Calculated properties

Task: estimate the r²SCAN result for Ca1 N6 Zr5 (C2/m).
Answer: reflection dip wavelength λ_dip 450 nm and minimum reflectance of the dip 7 %

Q: What does r²SCAN give for Al3 La9 O2 (P-3m1)?
A: The reflection dip wavelength λ_dip is 560 nm and the minimum reflectance of the dip is 59 %.

Task: estimate the r²SCAN result for Au4 Mg1 Sc2 Zn1 (R-3m).
Answer: reflection dip wavelength λ_dip 440 nm and minimum reflectance of the dip 38 %

Q: What does r²SCAN give for Ge6 Y5 (Cmmm)?
A: The reflection dip wavelength λ_dip is 500 nm and the minimum reflectance of the dip is 44 %.

Q: What does r²SCAN give for In1 Mg12 Sn3 (P4/mmm)?
A: The reflection dip wavelength λ_dip is 740 nm and the minimum reflectance of the dip is 63 %.

Q: What does r²SCAN give for Bi1 In8 (I4/mmm)?
A: The reflection dip wavelength λ_dip is 480 nm and the minimum reflectance of the dip is 82 %.

Q: What does r²SCAN give for Cu1 P1 Se2 (Pnma)?
A: The reflection dip wavelength λ_dip is 500 nm and the minimum reflectance of the dip is 27 %.

Task: estimate the r²SCAN result for Fe2 Ta1 Ti1 (P4/mmm).
Answer: reflection dip wavelength λ_dip 510 nm and minimum reflectance of the dip 51 %